formula & space group & system & functional & result \\
\hline
Sr2GeNAs & P21/m & - & DFT-PBEsol & enthalpy of formation -0.80 eV per atom \\
rhombohedral intermetallic K$_8$Na$_3$Tl$_{13}$ & R$\bar{3}$m & neutral sodium-on-thallium antisite (next to 5 K, 1 Na and 6 Tl), 24-site supercell & hybrid DFT (HSE06) & density of states within about 0.4 eV of the Fermi energy 0.350 states/eV per atom \\